DFT (r2SCAN) gives nitrogen substituting for oxygen in amorphous InGaZnO4 with a low density of 5.53 g/cm³ (at an O site originally bonded to Ga at 1.83 Å, Zn at 1.98 Å, In at 2.16 Å, Zn at 2.49 Å) (remark: a learned potential made the glass; not checked against measurements, and a related check on crystals missed; one site in one model) a reaction energy for filling the oxygen vacancy with ½N2 (charge state 0 → -1, Fermi level at the CBM, negative if favorable) of 0.02 eV and a reaction energy for filling the oxygen vacancy with ½N2 (charge state +2 → -1, Fermi level at the CBM, negative if favorable) of -0.58 eV.